{"formula": "Sc4ZrCd5", "sg": "P4/mmm", "case": "on the lattice of Sc4ZrZn5", "xc": "r2SCAN+D3(BJ)", "density of states within about 0.2 eV of the Fermi energy [states/eV per atom]": 0.907}
{"formula": "Zn2AlNS2", "sg": "Cmc21", "xc": "HSE06 hybrid DFT", "electron effective mass [m_e]": 0.23}
{"formula": "S6Se4SnTi4", "sg": "P3m1", "case": "at 0.5 GPa", "xc": "rev-vdW-DF2", "volume [Å³/atom]": 20.6}
{"formula": "CoFe2Si", "sg": "Fm-3m", "xc": "DFT (PBEsol)", "volume [Å³/atom]": 10.5}